Calculated properties

| Formula | System | Functional | Remark | Adsorption energy of the reactant before it reacts (negative values mean binding) [eV] | Reaction energy with both reactants and products at infinite separation [eV] | Energy of reaction from isolated reactants to isolated products, at the best site identified [eV] | Energy of reaction from isolated reactants to adsorbed products, before any product desorbs [eV] | Desorption energy of the gaseous product [eV] |
|---|---|---|---|---|---|---|---|---|
| hydroxylated α-Al₂O₃(0001) with 15.3 bridging OH/nm² | reaction O-H* + SiMe3(NEt2) → O-SiMe3* + HNEt2 (first ligand exchange), 1.37 nm² surface cell | rev-vdW-DF2//r²SCAN+rVV10 | not checked against measurements | -0.70 | -0.46 | -0.55 | -0.88 | 0.42 |